Computed values

Ca4Sb6O13 (Amm2) was studied in a calculation of effective masses (r2SCAN on HSE06's structure, without spin-orbit coupling), where its VB1–VB2 splitting at the VBM equals 0.77 eV. Within a calculation of effective masses (r2SCAN on HSE06's structure, without spin-orbit coupling), orthorhombic LiZn2BS4 (#62) is found to have a VB1–VB2 splitting at the VBM of 0.05 eV. MgCN2 (R-3m) was studied in a calculation of effective masses (r2SCAN on HSE06's structure, without spin-orbit coupling), where its VB1–VB2 splitting at the VBM equals 0.00 eV. Within DFT (r2SCAN), triclinic Ag16Hg7PdGe8S32 (#1) is found to have a VB1–VB2 splitting at the VBM of 0.04 eV, a closest approach in energy of the top valence band to the next lower band around the VBM of 0.02 eV and a magnitude of the exchange splitting of the valence band edge of 0.00 eV. Within DFT (r2SCAN), monoclinic NaLi5MgTe4 (#11) is found to have a VB1–VB2 splitting at the VBM of 0.08 eV. Within a calculation of effective masses (r2SCAN on HSE06's structure, without spin-orbit coupling), ZnCN2 (I-4m2) is found to have a VB1–VB2 splitting at the VBM of 0.00 eV.